Computed values

| compound | symmetry | system | functional | defect formation energy at mid-gap under the most favorable growth conditions [eV] |
|---|---|---|---|---|
| orthorhombic InMg2AgS4 | Cmmm, orthorhombic | Mg_In | the study of a defect (r²SCAN+rVV10, against HSE06's band edges) | 0.36 |